DFT results

intermetallic HfMoCr₄ in F-43m was studied in PBEsol, where its D(E) averaged from about 0.4 eV below to about 0.4 eV above EF equals 1.092 states/eV per atom.
ordered Mg₀.₅Hg₀.₅S(010) in Pna2₁ (8.1 Å film) was studied in PBEsol, where its surface energy σ equals 0.37 J/m^2.
Al3GaS2Se4 in P1 was studied in HSE06 (remark: doubtful: it includes the strain energy of another functional's geometry), where its ΔE_mix vs. Imm2 Ga₂SSe₂ and Imm2 Al₂SSe₂ equals 1.276 meV per atom.
Within WC, a neutral Cd vacancy (site 3 of 3) in Cd3Hg3S5Se in P1 (36-atom cell, from the pure elements) (remark: doubtful: it includes the strain energy of another functional's geometry) is found to have a defect formation enthalpy ΔHf of 3.61 eV.